DFT results

Compound, Space group, Case, Theory, "Eg (r2SCAN with its own linear-response U, no V) [eV]"
Tl2NiCoCl6, P4/mmm, element: Co, r²SCAN+U (U by linear response), 3.68
Mn₂Li₂OTe₂, "I4/mmm, No. 139", element: Mn, r²SCAN+U (U by linear response), 2.26
FeF3, P6/mmm, element: Fe, r²SCAN+U (U by linear response), 4.93
CuFeCr4S8, F-43m, element: Fe, r²SCAN+U (U by linear response), 0.42
Ni₂LiF₅, "I4₁/amd, No. 141", element: Ni, r²SCAN+U (U by linear response), 5.91
CsNiWCl6, Pmma, element: W, r²SCAN+U (U by linear response), 2.78
Mn₃Ni₂F₁₀, "C2/m, No. 12", element: Mn, r²SCAN+U (U by linear response), 4.35